First-principles data

HSE06, with r²SCAN's spin-orbit correction run on Ag2ZnSnTe4 [I-4] finished: calculated photodiode E_g = 0.70 eV
HSE06, with r²SCAN's spin-orbit correction run on ZrP2Se6 [R3] finished: calculated photodiode E_g = 2.22 eV
HSE06, with r²SCAN's spin-orbit correction run on scheelite-type BaWO4 finished: calculated photodiode E_g = 6.29 eV
HSE06, with r²SCAN's spin-orbit correction run on La3YO6 [R-3] finished: calculated photodiode E_g = 5.38 eV
HSE06, with r²SCAN's spin-orbit correction run on Ag2TeO3 [P21/c] finished: calculated photodiode E_g = 3.25 eV
HSE06, with r²SCAN's spin-orbit correction run on LuAl3C3 [P6_3/mmc], wavelength: 670, thickness: 2500, diameter: 30, bias: 5, gap: HSE06, bands: semilocal, permittivity: 25 (remark: with an input set by hand) finished: calculated photodiode E_g = 0.69 eV
HSE06, without spin-orbit coupling run on Ca2Al2O5 [Ima2] finished: calculated photodiode E_g = 5.31 eV
HSE06, with r²SCAN's spin-orbit correction run on Mg2CdO3 [P-3m1] finished: calculated photodiode E_g = 3.69 eV
HSE06, with r²SCAN's spin-orbit correction run on AgZn2AlTe4 [I-42m] finished: calculated photodiode E_g = 1.87 eV
HSE06, with r²SCAN's spin-orbit correction run on InSiTe3 [R-3], wavelength: 980, thickness: 1500, diameter: 20, bias: 2, gap: HSE06, bands: hse06 finished: calculated photodiode E_g = 1.15 eV
HSE06, with r²SCAN's spin-orbit correction run on Ag3SbS4 [Pmn2_1] finished: calculated photodiode E_g = 1.18 eV
HSE06, with r²SCAN's spin-orbit correction run on Cu2SiTe3 [Cc] finished: calculated photodiode E_g = 0.87 eV